V2Cr3 (I4/mmm, No. 139) by r²SCAN -> Re ε_r at 633 nm wavelength 21, imaginary relative permittivity (2nk) at 633 nm 24
SrLaNi2Ge4 (Amm2, No. 38) by r²SCAN -> Re ε_r at 633 nm wavelength 1.9, imaginary relative permittivity (2nk) at 633 nm 13